Calculated properties

Task: estimate the r2SCAN+rVV10 result for Rb3GdBr2Cl4 (C2).
Answer: formation energy -2.29 eV per atom